The initial uptake of tricarbonyl(1,3-cyclohexadiene)ruthenium after the inhibitor acetylacetone (enol) (100 Pa; a full layer wherever it stays) on bare TiN(100) versus amorphous Si3N4 with 4.3 NH2 and 4.3 NH per nm² (precursor at 10 Pa) was studied in transition-state theory on r2SCAN+rVV10 (no better than guessing on published processes) (remark: this method missed its lab check on sticking probabilities; first steps on ideal surfaces, not a film's selectivity; one patch of a glass that a learned potential made; the slab has a lower form; this approach missed its lab check on selectivity; uptake on TiN(100) may be too low), where its decades of uptake selectivity, TiN(100) over Si3N4, at 150 °C equals -22.9, its decades of uptake selectivity, TiN(100) over Si3N4, at 250 °C equals -19.0 and its decades of uptake selectivity, TiN(100) over Si3N4, at 350 °C equals -16.3.